amorphous InGaZnO4, H atom (of a hydroxyl; nearest O at 1.013 and 1.51 Å; its O has Ga at 1.89 Å (which has 5 O), In at 2.08 Å (5 O)) at interstitial H (charge +1; as a hydroxyl; nearest metals Ga at 2.5 Å, In at 2.6 Å, In at 2.7 Å, In at 2.9 Å and Ga at 2.9 Å) by DFT-r2SCAN (remark: such values missed their lab check, which had only other elements; a learned potential made the glass; includes a lasting rearrangement of the glass) → quadrupole coupling C_Q of ²H 0.161 MHz, field-gradient asymmetry η 0.07